Calculated properties

Within DFT-PBE, the (100) surface of Ga2AlPAs2 (I-4m2) (5.9 Å film) (remark: doubtful: it includes the strain energy of another functional's geometry) is found to have a surface energy σ of 0.74 J/m².

Within DFT (LDA), a (001)-oriented surface of NbHfO4 (#14) (8.0 Å thick film) is found to have a DOS within ~0.2 eV of EF of 0.643 states/eV per atom.